DFT results

orthorhombic AgPd2Sn (Pmm2, #25)
functional: MACE-MPA-0 (machine-learned potential)
bulk modulus: 106 GPa